Compound  Space group  System  Functional  Result
Ta₂CN  P3m1, #156  -  MS1  density of states within about 0.2 eV of the Fermi level 0.567 states/eV per atom; mean Fermi velocity 3.559 10⁵ m/s
Ti₂ZnN MAX phase  -  -  DFT-HSE06  density of states within about 0.2 eV of the Fermi level 0.334 states/eV per atom
BaAuSn  P6₃/mmc, #194  +0.75% biaxial strain in the (11-20) plane  HSEsol  density of states within about 0.2 eV of the Fermi level 0.806 states/eV per atom; energy relative to the unstrained cell 0.221 meV/atom; mean in-plane stress, positive in tension 0.252 GPa
CdNi₂Ga  P4/mmm, #123  -  r²SCAN+rVV10  density of states within about 0.2 eV of the Fermi level 0.524 states/eV per atom; mean Fermi velocity 5.359 10⁵ m/s
Nb₅Ru  P4/mmm, #123  -  HSE03  density of states within about 0.2 eV of the Fermi level 0.720 states/eV per atom
Rh₂GaGe  Fm3̄m, #225  on the lattice of Co2GaGe  PBEsol+SOC  density of states within about 0.2 eV of the Fermi level 0.817 states/eV per atom
1T-TaS₂  P3̄m1, #164  +2.4% biaxial strain in the (0001) plane  TM  density of states within about 0.2 eV of the Fermi level 0.601 states/eV per atom; mean Fermi velocity 4.698 10⁵ m/s
rock salt NbC  Fm3̄m, #225  -1% biaxial strain in the (110) plane  DFT-r2SCAN  density of states within about 0.2 eV of the Fermi level 0.346 states/eV per atom; mean Fermi velocity 8.474 10⁵ m/s; Drude plasma energy (mean over directions) 7.733 eV; resistivity times mean free path, ρλ (mean over directions) 7.111 10⁻¹⁶ Ω m²; energy relative to the unstrained cell 4.416 meV/atom; mean in-plane stress, positive in tension -6.467 GPa